Simulation summary

Within TASK, chalcopyrite ZnSnP2 (I-42d, #122) is found to have a theoretical E_g,dir^TASK − E_g,fund^TASK of 0.00 eV.
tetragonal Ir2TiAl (I4/mmm, #139) was studied in r²SCAN, where its theoretical density equals 13.33 g/cm^3, its formation energy ΔE_cp relative to the most competing phases equals 73 meV per atom, its cohesive energy equals 6.64 eV/atom and its total DOS at the Fermi energy equals 0.58 per eV per atom.
HgAl2S4 (I-4) was studied in HSE, where its p-type Fermi surface complexity factor calculated with the HSE06 hybrid functional equals 4.3, its HSE06 hole effective mass along the lightest direction equals 2.07 m0, its HSE06 hole effective mass along the heaviest direction equals 2.36 m0, its minimum same-k energy spacing between the topmost valence band and the next near the valence band maximum in HSE06 equals 0.00 eV, its assured N_v*K* for holes (HSE06) equals 3.7 and its assured hole DOS mass m_dh calculated with the HSE06 hybrid functional equals 4.62 m0.
rhombohedral NdGaTe2 (R-3m, #166) was studied in r²SCAN+rVV10, where its theoretical density equals 6.04 g/cm^3 and its formation energy ΔE_cp relative to the most competing phases equals 121 meV per atom.
monoclinic HfO2 was studied in r²SCAN+U with the gap of HSE06, where its shortest anomalous-dispersion wavelength λ_min of a waveguide equals 501 nm.
a hexagonal Nb2VCo3(11-23) slab (P6_3/mmc, #194) was studied in r²SCAN, where its specific surface energy equals 2.92 J m-2.
tetragonal Ba2InO3Cl (P4/nmm, #129) (temperature: 600, bands: hse06, carriers: holes, doping: 19) was studied in r²SCAN's bands fitted to HSE06's (with spin-orbit coupling), where its input bandgap (HSE06+SOC) equals 3.40 eV.
Within r²SCAN+rVV10, RbGe3As3 (Pnma) is found to have a ΔE_f of -0.26 eV/atom.
Within r²SCAN, χ-Fe5C2 is found to have a ΔE_f of 0.17 eV/atom.
hexagonal LaMgCu2 (P6_3/mmc, #194) was studied in r²SCAN, from the optical spectrum, where its plasma frequency of the Drude term equals 4.33 eV.
defect chalcopyrite HgGa2S4 (I-4, #82) was studied in PBEsol, with HSE06's band energies, where its weighted electron mobility μ(m*_DOS/m_e)^(3/2) equals 26 cm²/Vs and its c-axis electron mobility equals 220 cm²/Vs.
tetragonal TaNbSe (P4/nmm, #129) was studied in r²SCAN+rVV10, where its bulk modulus B_0 equals 85 GPa.
Within Boltzmann equation in r²SCAN+U, monoclinic GdMoO4Cl (C2/m, #12) (remark: without scattering by spins) is found to have a κ_L,max/κ_L,min at 300 K from the r²SCAN+U phonon BTE of 1.31, a κ_lat along the lowest-conductivity axis (T = 300 K, BTE, r²SCAN+U) of 1.72 W/(m K) and a r2SCAN+U direction-averaged lattice thermal conductivity κ_L at 300 K of 1.92 W/(m K).
Sr2Y2O5 (Pbam) was studied in r²SCAN, where its theoretical density equals 4.79 g/cm^3, its formation energy ΔE_cp relative to the most competing phases equals 115 meV per atom and its cohesive energy equals 6.26 eV/atom.
tetragonal Ag2ZnGeTe4 (I-4, #82) (gap: own, wavelength: 589, thickness: 500) was studied in r²SCAN with independent particles and r²SCANh's gap, at long wavelengths, where its index of refraction n(λ → ∞) at the independent-particle level equals 3.173 and its long-wavelength birefringence in the independent-particle approximation equals 0.024.
monoclinic Mg2FeTa2O8 (C2/c, #15) was studied in r²SCAN+U, where its phonon mean free path at 50% cumulative lattice thermal conductivity at 300 K (BTE, r2SCAN+U) equals 28.8 nm and its 4-phonon to total scattering rate ratio τ_4ph⁻¹/τ_tot⁻¹ for heat-carrying modes (phonon BTE, r2SCAN+U, 300 K) equals 5.0 %.